NiPdIn2 (P4/mmm); GGA-PBEsol; bulk modulus B0: 138 GPa
InAu5 (P-6m2); PET-MAD-S 1.6 (machine-learned potential); bulk modulus B0: 105 GPa
Ag2Sc3 (P-3m1); GGA-PBEsol; bulk modulus B0: 75 GPa
AlLaBr6 (Fm-3m); PET-MAD-S 1.6 (machine-learned potential); bulk modulus B0: 34 GPa
BaSr3Pd (I4mm); GGA-PBEsol; bulk modulus B0: 16 GPa
HfZr3N4 (Pmm2); GGA-PBEsol; bulk modulus B0: 268 GPa
RhMnHf2 (P4/mmm); PET-OMAD-S (machine-learned potential); bulk modulus B0: 175 GPa
ScTaO4 (I-4m2); GGA-PBEsol; bulk modulus B0: 177 GPa
ScYCO (P63mc); MACE-MPA-0+D3(BJ) (machine-learned potential); bulk modulus B0: 136 GPa
Zn3Hg4Se2Te5 (R3m); Stillinger-Weber (force field); bulk modulus B0: 49 GPa
AlGa4PN3Sb (Cm); PET-MAD-S 1.6 (machine-learned potential); bulk modulus B0: 114 GPa
CuAu2Mo (P4mm); SevenNet-l3i5 (machine-learned potential); bulk modulus B0: 153 GPa
Cd2Ba (Fd-3m); GGA-PBEsol; bulk modulus B0: 34 GPa
Ti2Hf3Sc (Amm2); HSE; bulk modulus B0: 102 GPa
ScPt2Cu (I4/mmm); PET-MAD-S 1.6 (machine-learned potential); bulk modulus B0: 150 GPa
AgCoB (P4/nmm); GGA-PBEsol; bulk modulus B0: 179 GPa